compound & symmetry & case & theory & remark & result \\
\hline
low quartz (SiO2) & - & F-S pair (F_O–S_O), net magnetization 1 μB (q = 0), 0 μB (q = -1), metastable geometry for q = -1 & DD-r2SCAN & one charge is never the lowest (negative U); such barriers missed their lab check, and real ones can be far lower & height of the crossing point above the initial-state minimum in the configuration coordinate diagram, electron capture at q = 0 0.67 eV; Marcus barrier for electron capture in charge state 0 0.05 eV \\
OH-terminated 4H-SiC(0001) (one OH per surface Si atom) & - & band of the torsion of OH bonded to Si (mixed with the bend of OH bonded to Hf and Si; one mode per cell) at the reacting site after the step O-H* + HfCl4 → O-HfCl3* + HCl, simulation cell of 1.0 nm² & rev-vdW-DF2 & an idealized termination; the product may have lower forms & wave number (harmonic) 645 cm-1 \\
water-phase oxidation of Si-Si in the silicon model cluster SiH(SiH3)2-SiH3 by H2O2 with the H3O⁺ cation & - & one-step oxidation mechanism, with 3 additional explicit waters, etchant as a preformed complex at 1 M & ωB97M-V/C-PCM//B3LYP-D4 & this method missed its lab check & relative Gibbs energy of the pre-reactive complex (25 °C, separated reactants as zero) 34.5 kJ/mol; ΔG‡ relative to separated reactants for 2 Si-O bonds forming, Si-Si bond breaking, O-O bond breaking and 3 H transfers, 25 °C 147.2 kJ/mol \\
substitutional Ge on the Ta site in amorphous Ir45Ta55 & - & sample mean, one value per site & RPBE on r2SCAN geometries & the same calculation in r2SCAN missed its lab check; a learned potential made the glass; some hops end in hardly any well; only 2 sites gave a value; sites were chosen for an easy hop of the host's atom & Ea(vacancy hop) − Ea(Ta self-hop), from barrier difference minus vacancy binding 0.05 eV \\
the gas-phase dissociative electron attachment e⁻ + MoCl2(NCMe)2 → MoCl(NCMe)2 + Cl⁻ & - & NCMe: acetonitrile & B2GP-PLYP-D3(BJ)//ωB97X-D3(BJ) & not checked against measurements & thermochemical threshold at 0 K -0.69 eV \\
amorphous Si3N4 with 4.3 NH2 and 4.3 NH per nm² & - & etch step (*N)SiF3 + HF(g) → *NH + SiF4(g) (HF breaking the last Si-N back bond; once the site has reacted with 2 HF), at the Si that starts bonded to F at 1.57, F at 1.58, F at 1.59 and N at 1.68 Å, whose 1.68 Å bond breaks, 1.16 nm² cell & RPBE//r2SCAN+rVV10 & not checked against measurements; its edge-sharing tetrahedra may be unusually reactive; one patch of a glass that a learned potential made; one site of one small amorphous model; the reference surface relaxed to a lower form; the surface is metastable, as it has a lower form & ΔE_rxn with reactants and products at infinite separation -1.40 eV; energy of reaction from infinitely separated reactants to surface-bound products prior to desorption -1.11 eV; desorption energy E_des of the volatile product -0.29 eV \\
W(110) (clean surface) & - & O atom (in C5H7O2; bonded to C, and to 3 W of the surface) of the adsorbed product of the step Cu(acac)2 → Cu(acac)* + acac*, surface concentration Γ = 0.88 nm⁻² & r2SCAN ΔSCF on r2SCAN+rVV10 geometries & not checked against measurements; the product may have lower forms & shift in O 1s core ionisation energy (binding energy plus adsorbate-free surface work function) relative to oxygen attached to 2 H in H2O gas -2.86 eV; initial-state O 1s binding energy shift (vs. O bound to 2 H in gaseous H2O, work function of the adsorbate-free surface added) 2.78 eV; final-state (FS) term of the O 1s CLS (ref. O bound to 2 H in H2O gas, adsorbate-free surface WF added) -5.64 eV \\
GaSb & F-43m & primary knock-on antimony atom, PKA bonded to 4 Ga, 144-atom supercell, T = 0 K, recoil about 3° off [111] and 68° from the direction to a bonded neighbor, impact parameter 2.3 Å with the Ga atom 4.5 Å ahead, single trajectory at a PKA energy of 11.9 eV & r2SCAN molecular dynamics & - & potential energy relative to the perfect crystal at 865.92 fs 7.97 eV \\
gas-phase ligand exchange W((CH3)3CN)2(N(CH3)2)2 + SiH2Cl2 → W((CH3)3CN)2(N(CH3)2)Cl + SiH2ClN(CH3)2 & - & - & ωB97X-D3(BJ) & - & reacting W-N bond length in reactant 1 1.97 Å; first-reactant Mayer bond order for the W–N bond that undergoes reaction 1.06; Hirshfeld partial charge on the W atom of the first reactant 0.65 e; length of the reacting Si–Cl bond in the second reactant 2.04 Å; Mayer bond order (MBO) of the reactive Si–Cl bond in the second reactant 1.18; Hirshfeld (stockholder) charge of silicon in the second reactant 0.35 e \\
β-Ga2O3 & C2/m & Re on Ga's site, charge +2, spin 1, on the Ga site with 6 O at a mean 2.00 Å, about C1 symmetry, nucleus: Ga with 4 O at 1.81 to 1.92 Å, 3.41 Å from the atom with the most spin & r2SCAN on HSE06 geometries & - & ⁶⁹Ga quadrupolar coupling constant CQ 31.5 MHz; site spin magnetisation (Voronoi-cell integration) 0.009 electrons \\
Ta(CH3)3Cl2* → Ta(CH2)(CH3)2Cl2* + H* on Cl-precovered, Al-terminated Al3Ta(110) (7.2 Cl/nm²) & - & A = 1.4 nm² & harmonic transition-state theory on r2SCAN+rVV10//rev-vdW-DF2 & the same calculation in rev-vdW-DF2 missed its lab check on clean surfaces' barriers; the layer has a lower arrangement that the search missed; the surface itself rearranges; counts from the reactant's rearranged layer; may include a further rebuilding of the surface; a lower path may have been missed; may be too fast, as any rise to the separated fragments isn't counted & decadic logarithm of the reactive sticking coefficient at 300 °C in the absence of blocking by the layer -11.9 \\
amorphous HfO2 with 6.7 OH groups/nm² & - & surface Hf atom (bonded to 6 O, and to F of the adsorbate; 1.8 Å below the adsorbate-free surface's top heavy atom) beside intact adsorbed TiF4, surface concentration Γ = 0.84 nm⁻² & HSE06 ΔSCF on r2SCAN+rVV10 geometries & its lab check passed, but had no case like this; one small patch, and a learned potential made the glass; partly dissociated, with a bond stretched by over 18%; its calibration, in a metal, may not carry over; a bond of the surface opens; less sure for a transition metal in a compound & Hf 4f7/2 binding energy (referenced to the vacuum level of the adsorbate-free surface, calibrated to one measured line) 21.24 eV \\
V_O defect in amorphous In-Y oxide, In/Y = 5/1 & - & EF = EC, 11 sampled sites capable of trapping electrons & HSE & a learned potential made the glass; not checked against measurements & fraction of sites with stable charge state +2 82 %; fraction of sites with stable charge state 0 18 % \\
the aqueous cleavage of the Si-H bond of Si-H at a corner of a ten-atom cage cut from silicon and capped with H, as on a (111) face (a cluster model of silicon) by F⁻ with NH4⁺ & - & 3 further explicit waters, etchant at 1 mol/L, its parts already together, associative path & ωB97M-V/C-PCM//B3LYP-D4 & this method missed its lab check & relative Gibbs energy of the pre-reactive complex (25 °C, separated reactants as zero) 40.9 kJ/mol; Gibbs energy of the addition intermediate at 25 °C measured from the isolated reactants 57.5 kJ/mol; ΔG(TS2, Si–H cleavage + H transfer) vs. separated reactants at 25 °C 137.6 kJ/mol; relative Gibbs energy of the post-reaction complex (25 °C, separated reactants as zero) -6.9 kJ/mol \\
Si(111), with one CH3 on each top Si atom & - & Ru atom (in HO2Ru; bonded to H and 2 O, and to C of the surface) of reacted RuO4 (split into HORu (with H from the slab, on C) and 3 × O (on Si)), coverage 0.87 per nm² & r2SCAN on r2SCAN+rVV10 geometries & other products may be lower; less sure, as electrons probably drifted into a level that the hole pulls down & Ru Bader charge (core-hole state, incl. hole charge) 0.74 e; change in adsorbate Bader electron population from the ground state to the core-hole state (overestimates electron transfer) 0.73 \\
clean InP(110) & - & reaction In(CH3)3(g) → In(CH3)2* + CH3* (dissociative adsorption; In(CH3)2 goes to the P atom and CH3 to the In atom) at two bonded surface atoms (bare In and bare P), 1.47 nm² cell & rev-vdW-DF2//r2SCAN+rVV10 & r2SCAN+rVV10 missed its lab check on barriers; a barrierless path may exist; a lower path may exist; other bonds change too & activation energy measured from the first image of the path 0.55 eV; transition state energy ETS referenced to the non-interacting reactants -0.69 eV; Ea (reverse) 0.62 eV \\